Calculated properties

Ca3AgIn2 (space group P4/mmm), (110) facet, 7.8 Å thick film; DFT-HSE06 (remark: doubtful: it includes the strain energy of another functional's geometry); surface energy σ 0.64 J/m^2